1. α-As₂Te₃, substitutional beryllium impurity at the arsenic site (Be(As)) (6-fold site), Be doping level: 5%: r2SCAN+rVV10 lattice constant a 14.60 angstrom, b 4.003 angstrom, length of lattice vector c 9.985 angstrom, ⟨d⟩ from the doped site to its 6 NNs 2.833 angstrom, volume change per atom -0.276 %
2. tetragonal Hf₃P (I-4, tetragonal): PET-OMat-S (machine-learned potential) E_f -0.78 eV/atom
3. β-FeSi₂: MACE-MPA-0 (machine-learned potential) E_f -0.43 eV/atom [measured: formation enthalpy -18.6 kcal/mol (298 K)]
4. (110)-oriented tetragonal Pt₅Ag₄ surface (I4/mmm, tetragonal), 12.0 Å thick film: EAM (force field) surface formation energy 1.20 J m-2
5. monoclinic Ti₈Al₃ (C2/m, monoclinic): HSE06 hybrid DFT DOS near EF (about ±0.4 eV) 0.646 states/eV per atom
6. NaReO4 (I41/a): r2SCAN meta-GGA lattice constant a 5.335 angstrom, length of lattice vector c 11.58 angstrom, volumetric mass density 5.506 g/cm³, average nearest-neighbour interatomic distance 1.870 angstrom, shortest nearest-neighbor distance 1.745 angstrom [measured: a = 5.36, c = 11.72 Å (scheelite type), density 5.39 g/cm³]
7. orthorhombic Na₂CoSe₂ (Ibam, orthorhombic), substitutional chromium impurity at the cobalt site (Cr(Co)), 1 of 6 replaced: r2SCAN meta-GGA (remark: not the ground state) DOS near EF (about ±0.4 eV) 0.196 states/eV per atom, spin polarization P close to the Fermi level -20.95 %, total spin magnetic moment of the cell 17 μ_B, maximum site-projected spin moment 2.917 μ_B
8. tetragonal ordered Hf₀.₇₅Zr₀.₂₅O₂ (P-42m, tetragonal), neutral zirconium antisite on the hafnium site (Zr(Hf)) (site 1 of 2), pure-element reservoirs, 24-atom supercell: HSE06 hybrid DFT energy of formation 0.06 eV
9. (11-20)-oriented rhombohedral InGa₃BP₅ surface (R3m, rhombohedral), 7.6 Å thick film: HSE06 hybrid DFT calculated Eg 1.73 eV
10. cubic ordered Zr₀.₇₅Ti₀.₂₅O₂ (P-43m, cubic), substitutional nitrogen impurity at the oxygen site (N(O)) (4-fold site), N doping level: 6.25%: r2SCAN meta-GGA total spin magnetic moment of the cell 1 μ_B, maximum site-projected spin moment 0.490 μ_B
11. trigonal HfSnS₂Se₂ (P3m1, trigonal), substitutional lead impurity at the tin site (Pb(Sn)) (next to 6 Se), 1 of 8 replaced: r2SCAN+D3(BJ) lattice constant a 3.730 angstrom, length of lattice vector c 24.30 angstrom, ⟨d⟩ from the doped site to its 6 NNs 2.754 angstrom, volume change per atom 0.358 %
12. orthorhombic Mg₂TiSiN₄ (Pmn2₁, orthorhombic), substitutional oxygen impurity at the nitrogen site (O(N)) (site 1 of 3), 1 of 16 replaced: HLE17 total spin magnetic moment of the cell 1 μ_B, maximum site-projected spin moment 0.925 μ_B
13. tetragonal Sr₂Ag₄Zn₃In (P-4m2, tetragonal), neutral zinc antisite on the silver site (Zn(Ag)) (site 2 of 3), pure-element reservoirs, 30-atom supercell: OFR2 (remark: doubtful: it includes the strain energy of another functional's geometry) energy of formation 0.05 eV
14. orthorhombic Ni₅Ge (Cmmm, orthorhombic): DFT (PBEsol) (remark: without LO-TO splitting) top zone-centre optical mode 296 cm⁻¹
15. In3AlAs4 (Fmm2): r2SCAN meta-GGA conduction-band effective mass 0.05 m_e
16. hexagonal LaPt₄Zn₆ (P-6m2, hexagonal), substitutional gold impurity at the zinc site (Au(Zn)) (11-fold site), 1 of 18 replaced: DFT (PBEsol) DOS near EF (about ±0.4 eV) 0.369 states/eV per atom
17. Mg2ZnO3 (Cmmm), (010) surface, 6.4 Å film: N12-SX electron affinity 2.06 eV
18. tetragonal MgCu₂F₈ (I422, tetragonal), substitutional zinc impurity at the copper site (Zn(Cu)), 1 of 8 replaced: HSE06 hybrid DFT calculated largest eigenvalue gap in the neighborhood of the Fermi level 2.163 eV, calculated gap between the highest occupied and lowest unoccupied levels 2.163 eV, total spin magnetic moment of the cell 1 μ_B, maximum site-projected spin moment 0.301 μ_B
19. monoclinic LuSbI₆ (C2, monoclinic), substitutional selenium impurity at the iodine site (Se(I)) (site 3 of 3), 1 of 24 replaced: DD-r2SCANH calculated largest eigenvalue gap in the neighborhood of the Fermi level 2.243 eV, total spin magnetic moment of the cell 1 μ_B, maximum site-projected spin moment 0.501 μ_B
20. (110)-oriented wurtzite-derived Mg₂SbN₃ surface (Cmc2₁, orthorhombic), 10.2 Å thick film: HSE06 hybrid DFT average nearest-neighbour interatomic distance 1.973 angstrom, distance between the top and bottom atomic planes of the slab 8.555 angstrom, shortest nearest-neighbor distance 1.901 angstrom
21. (0001)-oriented rhombohedral IrCo₂Al₄ surface (R-3m, rhombohedral), 6.5 Å thick film: HSE12s calculated Eg 0.00 eV
22. Mg4MnNi7 (P2/m), far pair: HISS DOS near EF (about ±0.4 eV) 0.298 states/eV per atom, maximum site-projected spin moment 4.027 μ_B
23. Ce2TeSeF2 (P4mm): DFT (PBEsol) volumetric mass density 7.084 g/cm³, average nearest-neighbour interatomic distance 2.716 angstrom, average distance between Te and its 13 nearest neighbours 3.365 angstrom, average distance between Se and its 13 nearest neighbours 3.310 angstrom
24. monoclinic CoC₄N₂H₈O₄ (C2/m, monoclinic), neutral interstitial hydrogen (Hᵢ), cell size N_atoms = 38: r2SCAN meta-GGA total spin magnetic moment of the cell 5 μ_B, maximum site-projected spin moment 2.569 μ_B